When LaB₂C₂ (space group I4/mcm, #140) (on the lattice of YB2C2) is calculated with HSE06 hybrid DFT, the density of states within about 0.2 eV of the Fermi energy is 0.131 states/eV per atom.